DFT results

vdW-DF-cx run on rucklidgeite (PbBi₂Te₄) finished: total magnetic moment per atom = 0.00 μB per atom